Computed values

Within hybrid DFT (HSE06), BaAg2GeSi in Fmm2 is found to have an atomic volume of 22.5 Å³/atom.

HfTiNbGe in P4mm, No. 99 was studied in MACE-MPA-0 (machine-learned potential), where its heat of formation equals -0.38 eV per atom.